Calculated properties

SiO2 on Si(001) under 1.5% biaxial compression, Si atom (bonded to 4 O at 1.61 to 1.62 Å; bonded to the added O; 3.4 Å into the amorphous SiO2 from the interface) at interstitial O (charge -1; spin moment 1 μB; 4.1 Å into the amorphous SiO2 from the interface) in a stack / PBEsol ΔSCF on HSE06 geometries (remark: atoms' shifts narrowly missed their lab check; one small model of the interface; the mean of any spin-split line; includes a wider rearrangement of the stack; atoms move off their sites; a lower structure may be missing; the frozen core made Si's shifts 12% too large in test molecules; includes this model's interface dipole; not converged with the cell's size) / Si 2p BE shift (zero at the mean line inside defect-free Si): 3.21 eV